| Compound | Symmetry | System | Theory | Mean density of states in a window of roughly ±0.2 eV centred on EF [states/eV per atom] |
|---|---|---|---|---|
| (11-20)-oriented Ba2PtSi surface | R3m | 6.5 Å thin film | DFT-r2SCAN | 1.038 |
| (100)-oriented Pd2AuIn2 surface | P4/mbm | 11.1 Å thin film | DFT-PBEsol | 0.373 |